| crystal | space group | theory | remark | highest phonon wavenumber at q = 0 (without LO–TO splitting) [cm⁻¹] |
|---|---|---|---|---|
| kuksite (Pb<sub>3</sub>Zn<sub>3</sub>TeO<sub>14</sub>P<sub>2</sub>) | - | r2SCANh | without LO-TO splitting | 1083 |
| orthorhombic TaZn<sub>2</sub>N<sub>3</sub> | Cmc2<sub>1</sub> | r2SCAN+rVV10 | without LO-TO splitting | 848 |